Calculated properties

DFT-r2SCAN gives tetragonal In₄Ag₂Ti [P4/mmm, no. 123] a ρ of 8.102 g cm⁻³, a mean distance to the closest neighbouring atom of 2.864 Å, a unit-cell parameter a of 4.628 Å, a lattice parameter c of 6.917 Å and a mean distance between the titanium site and the 14 closest atoms of 3.115 Å.